| Compound | Space group | System | Theory | Remark | Result |
|---|---|---|---|---|---|
| BiSbTe3 | P2/m | interstitial Ni, an ordered alloy | r²SCAN+rVV10 with HSE06 band edges | a lower state may be missing; a further charge may be stable; a charge may not be stable; this method missed its lab check | max. stable charge state q 2 e; lowest stable net charge 0.00 e |
| tetragonal BTO | P4mm | Si_O, on the 1b site with 2 Ti neighbours at a mean 2.05 Å | r²SCAN with HSE06 band edges | the perfect host is probably unstable at 0 K; a lower state may be missing; a charge may not be stable; a further charge may be stable | max. stable charge state q 6 e |
| ordered AlSb0.125As0.875 | F-43m | Re_Al, an ordered alloy, on the 16e site with 3 As + 1 Sb neighbours at a mean 2.49 Å | r²SCAN with HSE06 band edges | a charge may not be stable | max. stable charge state q 2 e |
| clausthalite (lead(II) selenide) | - | Bi_Se | HSE06 | this method missed its lab check | max. stable charge state q 0.00 e; lowest stable net charge -1 e |